Computed values

According to transition-state theory on RPBE, a single Hf adatom on Ag(111) (remark: the same calculation in r2SCAN+rVV10 missed its lab check on barriers; functionals disagree on its spin; the prefactor is assumed, and may be tenfold off; only a scale, as the barrier is under 3 kT) has a site-to-site jump frequency per path along the easiest direction at 25 °C of 1.9e+12 s⁻¹, a site-to-site jump frequency per path along the easiest direction at 100 °C of 3e+12 s⁻¹, a site-to-site jump frequency per path along the easiest direction at 250 °C of 5.5e+12 s⁻¹ and a site-to-site jump frequency per path along the easiest direction at 400 °C of 8.2e+12 s⁻¹.
According to transition-state theory on PBEsol with r²SCAN+rVV10's prefactor, a single Ti adatom on Cu(100) under 3% of biaxial compression (remark: not checked against measurements) has a site-to-site jump frequency per path along the easiest direction at 25 °C of 13000 s⁻¹, a site-to-site jump frequency per path along the easiest direction at 100 °C of 620000 s⁻¹, a site-to-site jump frequency per path along the easiest direction at 250 °C of 5.3e+07 s⁻¹ and a site-to-site jump frequency per path along the easiest direction at 400 °C of 6.2e+08 s⁻¹.
At the transition-state theory on r²SCAN+rVV10 level, one adsorbed Sn atom on an Ru(0001) substrate (remark: this method missed its lab check on barriers; the program warned about an electronic state; only a scale, as the barrier is under 3 kT) shows a site-to-site jump frequency per path along the easiest direction at 250 °C of 1.2e+11 s⁻¹ and a site-to-site jump frequency per path along the easiest direction at 400 °C of 2.2e+11 s⁻¹.
According to transition-state theory on PBEsol with r²SCAN+rVV10's prefactor, one adsorbed In atom on an Pt(100) substrate (remark: the same calculation in r2SCAN+rVV10 missed its lab check on barriers) has a site-to-site jump frequency per path along the easiest direction at 25 °C of 14 s⁻¹, a site-to-site jump frequency per path along the easiest direction at 100 °C of 2800 s⁻¹, a site-to-site jump frequency per path along the easiest direction at 250 °C of 1.2e+06 s⁻¹ and a site-to-site jump frequency per path along the easiest direction at 400 °C of 3.5e+07 s⁻¹.
At the transition-state theory on RPBE with PBEsol's prefactor level, one adsorbed F atom on an Rh(110) substrate (remark: the same calculation in r2SCAN+rVV10 missed its lab check on barriers; only a scale, as the barrier is under 3 kT) shows a site-to-site jump frequency per path along the easiest direction at 25 °C of 4.7e+11 s⁻¹, a site-to-site jump frequency per path along the easiest direction at 100 °C of 8.3e+11 s⁻¹, a site-to-site jump frequency per path along the easiest direction at 250 °C of 1.6e+12 s⁻¹ and a site-to-site jump frequency per path along the easiest direction at 400 °C of 2.2e+12 s⁻¹.
According to transition-state theory on PBEsol with r²SCAN+rVV10's prefactor, a single Hf adatom on Al(111) (remark: the same calculation in r2SCAN+rVV10 missed its lab check on barriers) has a site-to-site jump frequency per path along the easiest direction at 25 °C of 2.5e+10 s⁻¹ and a site-to-site jump frequency per path along the easiest direction at 100 °C of 5.4e+10 s⁻¹.